DFT results

unsupported (-101) nanosheet comprising 8 cationic layers of m-Hf0.5Zr0.5O2 (P21/c), Hf and Zr in alternate planes, bare by r²SCAN+rVV10 (remark: not checked against measurements) → d_1,2 (cation layers numbered from the surface, mean of both surfaces) 1.733 Å, d_2,3 (cation layers numbered from the surface, mean of both surfaces) 1.860 Å, d_3,4 (cation layers numbered from the surface, mean of both surfaces) 2.009 Å, d_4,5 (cation layers numbered from the surface, mean of both surfaces) 1.902 Å
unsupported 3-cation-layer HfO2 (011) slab cleaved from the centrosymmetric orthorhombic Pbcn phase, indexed on a 4.9 × 5.7 × 5.2 Å cell, bare by r²SCAN+rVV10 (remark: not checked against measurements; the film left that phase as it relaxed, and what it became depends on the search) → d_1,2 (cation layers numbered from the surface, mean of both surfaces) 1.569 Å
unsupported (-101) nanosheet comprising 8 cationic layers of m-ZrO2 (P21/c), with 5 H2O taken up on each face per 35 Å² cell by r²SCAN+rVV10 (remark: not checked against measurements) → d_1,2 (cation layers numbered from the surface, mean of both surfaces) 1.899 Å, d_2,3 (cation layers numbered from the surface, mean of both surfaces) 2.008 Å, d_3,4 (cation layers numbered from the surface, mean of both surfaces) 1.986 Å, d_4,5 (cation layers numbered from the surface, mean of both surfaces) 1.978 Å